DFT results

When MgP2 (Cmce) is calculated with r2SCAN, the conduction-band effective mass along b is 0.18 m_0, the me* along c is 0.25 m_0 and the a-axis electron effective mass is 0.26 m_0.

When SrAl2SnSi (P3m1) is calculated with r2SCAN, the occupation n_3p per Al atom is 1.9, the occupied Al 3p band center relative to the Fermi level is -4.26 eV, the occupation n_5s per Sn atom is 1.3, the occupied Sn 5s band center relative to the Fermi level is -7.53 eV, the occupation n_5p per Sn atom is 3.4 and the occupied Sn 5p band center relative to the Fermi level is -2.48 eV.

We ran r2SCAN+rVV10 on orthorhombic CdZn4Te4Se (Imm2, orthorhombic) and found that its electron effective mass mn* (density of states) is 0.11 m_0, its effective density of states in the conduction band at 300 K is 9.6e+17 cm^-3, its E_CB2 − E_CB1 is 1.18 eV, its effective hole mass is 0.48 m_0, its m*_DOS,h is 0.86 m_0 and its effective valence band density of states (300 K) is 2e+19 cm^-3.

We ran r2SCAN on trigonal ScCrPoO6 (P-31c, trigonal) and found that its occupation n_2p per O atom is 4.9 and its oxygen 2p band centre (filled states only, valence band top at zero) is -3.47 eV.